First-principles data

| Formula | System | Method | In-O bond length of the newly formed bond in the product [Å] |
|---|---|---|---|
| bixbyite In2O3(111) ALD starting surface with 3.4 bridging hydroxyls (OH) per nm² | reaction O-In(acac)2* + H2O → O-In(OH)(acac)* + Hacac (co-reactant's ligand exchange; following O-H* + In(acac)3 → O-In(acac)2* + Hacac; the grafted In is bonded to one O and one OH of the surface), 1.78 nm² slab cell | r²SCAN+rVV10 | 2.05 |